First-principles data

## OH-terminated α-cristobalite SiO2(101) with 4.9 single Si-OH groups per nm², band of the Si-O stretch of O bonded to Ge and Si (mixed with the bend of OH bonded to Ge; Ge-O stretch of O bonded to Ge and Si; 2 modes per cell) at the reacting site before the step Ge-O-H* + HfCl4 → Ge-O-HfCl3* + HCl (earlier: GeCl4 binds at O-H and loses Cl as HCl, then H2O replaces the grafted group's Cl with OH, releasing HCl (three times)), 1.6 nm² supercell
GGA-PBEsol results
remark: not checked against measurements; rough, from few k-points
infrared intensity per cell, sum of the two in-plane polarizations: 330 km/mol

## the gas-phase oxidative addition CoH(PF3)3 + NH3 → CoH2(NH2)(PF3)3
ωB97X-D3(BJ) results
remark: a species has a lower, rearranged form; the path may end in a higher isomer of the product; a species is a high-lying quintet, not what would really form
Hirshfeld charge of the cobalt atom in the product: 0.06 e

## wurtzite-structure GaN containing 8.33 at.% calcium and 8.33 at.% titanium relative to total cations, (0001) layer, +2% biaxial strain, one quasi-random Ga40Ca4Ti4N48 structure, lowest polarization-inversion path found with no constraint on the path, 48 formula units
r²SCAN results
remark: not checked against measurements
transition-state energy for polarization switching, relative to the initial polar state: 79.0 meV per formula unit

## one NH3 molecule on free-standing monolayer 1H-MoS2 with a vacancy of one Mo and all its six S neighbours, chemisorbed
RPBE-D3(0) on r2SCAN+rVV10 geometries results
remark: one such state, which may not be the lowest
net spin magnetisation: 2 Bohr magnetons
magnitude of the largest atomic moment opposing the main one, in its PAW sphere: 0.21 Bohr magnetons
largest magnitude among the atomic moments, PAW sphere: 0.61 Bohr magnetons

## the second transition state in the aqueous cleavage of the Hf-O bond of Hf(OH)3-OHf(OH)3 (a cluster model of HfO2) by NH2OH (by its O), 3 further explicit waters, etchant at 1 mol/L, a path on which the metal first binds the new group; at this point: Hf-O breaks
B3LYP-D4/C-PCM results
r(Hf–O_leaving): 3.356 Å
absolute value of the imaginary frequency: 81 cm⁻¹

## 4H-SiC (No. 186), P_Si–V_Si pair, ground-state configuration in each charge state
DD-r2SCAN results
remark: not checked against measurements
minimum principal component of the elastic dipole tensor, charge state -2, Fermi level at the valence band maximum (positive for expansion): -2.9 eV
P2 (principal elastic dipole components ordered P1 ≤ P2 ≤ P3, positive = expansive), q = -2, EF = E_VBM: 1.0 eV
maximum eigenvalue of the elastic dipole tensor Pij for q = -2 and EF = E_VBM (positive = expansive): 9.0 eV

## electron-impact ion-pair formation from gas-phase Ta(NH2)5 yielding Ta(NH2)4⁺ and NH2⁻
CCSD(T)//ωB97X-D3(BJ) results
remark: not checked against measurements
thermochemical reaction threshold ΔE(0 K): 7.94 eV

## amorphous In-Ga oxide (In:Ga = 2:1), O atom (neighbours Ga at 1.91 Å (which has 4 O), Ga at 1.98 Å (5 O), In at 2.28 Å (6 O), In at 2.32 Å (6 O)), defect-free, quenched sample 7
r2SCAN ΔSCF results
remark: not checked against measurements; a learned potential made the glass
O 1s BE shift vs. mean O BE of the defect-free film: 0.76 eV

## Ir(111), with a quarter layer of O in fcc hollows (2×2), gain peak (mostly the O-H stretch of weakly hydrogen-bonded OH bonded to two Ir) in the infrared difference spectrum (after less before, reacting groups only, field normal to the surface, 20 cm-1 line width) of the step RuCp2 → C10H9Ru* + H* (RuCp2 dissociates at a C-H bond of a ring), 1.0 nm² cell
r2SCAN+rVV10 results
remark: such values missed their lab check in r2SCAN+rVV10; the product may have lower forms
vibrational frequency in the harmonic approximation: 3234 cm⁻¹

## a single V adatom on Cu(111)
r2SCAN+rVV10 results
shortest distance to an Cu atom at the most stable adsorption site: 2.49 Å
height above the topmost atom of the clean surface at the most stable adsorption site: 1.96 Å
Bader charge q in the most favorable site: 0.74 e
magnitude of the adatom's Hirshfeld magnetic moment (spin only) at the lowest-energy site: 3.26 Bohr magnetons
energy in the hcp hollow less that in the fcc hollow: 0.016 eV

## β-Si3N4 (No. 176), Sc_Si, Q = 0, S = 1/2, point group ~Cs
HSE results
net unpaired spin on all nitrogen atoms combined: 1.00 electrons
net unpaired spin on all scandium atoms combined: -0.01 electrons
net unpaired spin on all silicon atoms combined: 0.00 electrons

## clean In0.5Ga0.5As(110) slab, surface In atom (bonded to 3 As, and to Cl of the adsorbate; 0.5 Å below the adsorbate-free surface's top heavy atom) beside intact adsorbed HfCl4, surface concentration Γ = 0.69 nm⁻²
r2SCAN ΔSCF on r2SCAN+rVV10 geometries results
remark: its lab check passed, but had no case like this; the alloy is an ordered stand-in
ΔBE(In 3d5/2) vs. the substrate peak: 0.27 eV
ΔBE_initial(In 3d5/2) vs. substrate peak: 0.09 eV
screening component of the substrate-referenced indium 3d5/2 binding-energy shift: 0.18 eV